BaSeS3 (100) surface in P2_1/m, monoclinic, slab thickness = 21.7 Å
functional: GGA-PBEsol
mean nearest-neighbour (NN) spacing: 2.402 angstrom
distance between the top and bottom atomic planes of the slab: 20.13 angstrom
minimum atomic pair distance r_min: 2.175 angstrom

Sn2AsBr in Pmn2_1, orthorhombic, two-dimensional (2D) nanosheet, 1-layer slab
functional: rev-vdW-DF2
mean nearest-neighbour (NN) spacing: 2.773 angstrom
thickness between the outermost atoms: 9.253 angstrom
lattice constant a: 4.170 angstrom
lattice constant b: 4.899 angstrom

skippenite (Bi2Se2Te) in R-3m, sheet, 2 layers
functional: PBE+D3(BJ)
mean nearest-neighbour (NN) spacing: 2.942 angstrom
thickness between the outermost atoms: 16.98 angstrom
average interlayer spacing: 9.694 angstrom

GeSiO4 (110) surface in I4_1md, tetragonal, slab thickness = 4.3 Å
functional: GGA-PBEsol
mean nearest-neighbour (NN) spacing: 1.742 angstrom
distance between the top and bottom atomic planes of the slab: 4.013 angstrom
minimum atomic pair distance r_min: 1.705 angstrom

NiSi, (001) thin film, thickness of about 8 Å, with substitution of the outermost Ni by Pt
functional: GGA-PBEsol
mean nearest-neighbour (NN) spacing: 2.287 angstrom
thickness between the outermost atoms: 7.561 angstrom
substituent–host NN distance in the slab: 2.386 angstrom

Pb4S2SeTe in C2/m, (100) surface, 21.1 Å film
functional: r²SCAN
mean nearest-neighbour (NN) spacing: 2.883 angstrom
distance between the top and bottom atomic planes of the slab: 21.00 angstrom
minimum atomic pair distance r_min: 2.599 angstrom

VHfSi4 (010) surface in Amm2, orthorhombic, slab thickness = 3.6 Å
functional: GGA-PBE
mean nearest-neighbour (NN) spacing: 2.456 angstrom
distance between the top and bottom atomic planes of the slab: 3.217 angstrom
minimum atomic pair distance r_min: 2.363 angstrom

Si-II (001) surface, slab thickness = 16.5 Å
functional: GGA-PBEsol
mean nearest-neighbour (NN) spacing: 2.431 angstrom
distance between the top and bottom atomic planes of the slab: 15.07 angstrom
minimum atomic pair distance r_min: 2.387 angstrom

ZnMgO2 (11-20) surface in P3m1, trigonal, slab thickness = 8.2 Å
functional: GGA-PBE
mean nearest-neighbour (NN) spacing: 1.944 angstrom
distance between the top and bottom atomic planes of the slab: 6.644 angstrom
minimum atomic pair distance r_min: 1.886 angstrom

orthorhombic ZnGeN2 (100) surface, slab thickness = 10.9 Å
functional: GGA-PBEsol
mean nearest-neighbour (NN) spacing: 1.860 angstrom
distance between the top and bottom atomic planes of the slab: 9.376 angstrom
minimum atomic pair distance r_min: 1.772 angstrom

PbCdSeTe (11-20) surface in P3m1, trigonal, slab thickness = 6.9 Å
functional: GGA-PBEsol
mean nearest-neighbour (NN) spacing: 2.703 angstrom
distance between the top and bottom atomic planes of the slab: 4.867 angstrom
minimum atomic pair distance r_min: 2.582 angstrom

B2 FeCo (110) surface, slab thickness = 8.0 Å
functional: GGA-PBE
mean nearest-neighbour (NN) spacing: 2.417 angstrom
distance between the top and bottom atomic planes of the slab: 6.074 angstrom
minimum atomic pair distance r_min: 2.368 angstrom

In2PAs (11-20) surface in P3m1, trigonal, slab thickness = 4.2 Å
functional: GGA-PBEsol
mean nearest-neighbour (NN) spacing: 2.512 angstrom
distance between the top and bottom atomic planes of the slab: 2.783 angstrom
minimum atomic pair distance r_min: 2.482 angstrom

VHf3Se8 in C2/m, monoclinic, two-dimensional (2D) nanosheet, 2-layer slab
functional: PBE+D3(BJ)
remark: doubtful
mean nearest-neighbour (NN) spacing: 2.587 angstrom
thickness between the outermost atoms: 9.352 angstrom
average interlayer spacing: 6.050 angstrom

rutile MgF2 in P42/mnm, (110) surface, 13.1 Å film
functional: GGA-PBEsol
mean nearest-neighbour (NN) spacing: 1.957 angstrom
distance between the top and bottom atomic planes of the slab: 12.51 angstrom
minimum atomic pair distance r_min: 1.901 angstrom

Ni2CoSi6 (100) surface in Immm, orthorhombic, slab thickness = 7.6 Å
functional: r²SCAN
mean nearest-neighbour (NN) spacing: 2.302 angstrom
distance between the top and bottom atomic planes of the slab: 5.759 angstrom
minimum atomic pair distance r_min: 2.253 angstrom

zincblende BiIn (110) surface, slab thickness = 7.1 Å
functional: GGA-PBEsol
mean nearest-neighbour (NN) spacing: 2.904 angstrom
distance between the top and bottom atomic planes of the slab: 5.313 angstrom
minimum atomic pair distance r_min: 2.902 angstrom

NbS2 in P6_3/mmc, hexagonal, two-dimensional (2D) nanosheet, 3-layer slab
functional: PBE+D3(BJ)
mean nearest-neighbour (NN) spacing: 2.468 angstrom
thickness between the outermost atoms: 14.74 angstrom
average interlayer spacing: 5.798 angstrom

GeSb2Se2Te2 in R3m, sheet, 1 layer
functional: rev-vdW-DF2
mean nearest-neighbour (NN) spacing: 2.868 angstrom
thickness between the outermost atoms: 10.75 angstrom
lattice constant a: 4.127 angstrom

cubic SnMg2 (111) surface, slab thickness = 15.7 Å
functional: GGA-PBE
mean nearest-neighbour (NN) spacing: 2.903 angstrom
distance between the top and bottom atomic planes of the slab: 13.20 angstrom
minimum atomic pair distance r_min: 2.840 angstrom

AlCuCo (110) surface in F-43m, cubic, slab thickness = 7.9 Å
functional: GGA-PBE
remark: doubtful: the cells may differ in a second way, such as a distortion that only some of them made, so their differences needn't come from the stated change
mean nearest-neighbour (NN) spacing: 2.359 angstrom
distance between the top and bottom atomic planes of the slab: 6.144 angstrom
minimum atomic pair distance r_min: 2.285 angstrom

L10 AgAu (110) surface in P4/mmm, tetragonal, slab thickness = 8.2 Å
functional: GGA-PBE
mean nearest-neighbour (NN) spacing: 2.902 angstrom
distance between the top and bottom atomic planes of the slab: 6.253 angstrom

Cu, (001) thin film, thickness of about 7 Å, with substitution of the outermost Cu by Ru
functional: GGA-PBEsol
mean nearest-neighbour (NN) spacing: 2.531 angstrom
thickness between the outermost atoms: 5.681 angstrom
substituent–host NN distance in the slab: 2.631 angstrom

Ta2Si (101) surface in I4/mcm, tetragonal, slab thickness = 9.7 Å
functional: LDA
mean nearest-neighbour (NN) spacing: 2.548 angstrom
distance between the top and bottom atomic planes of the slab: 8.116 angstrom
minimum atomic pair distance r_min: 2.496 angstrom